Crystal & Space group & Functional & Shear modulus G [GPa] & E-modulus [GPa] \\
\hline
PbO & R3 & r²SCAN & 14 & 35 \\
ThZrSe6 (thorium zirconium selenide) & Pm, No. 6 & r2SCAN+rVV10 & 18 & 46 \\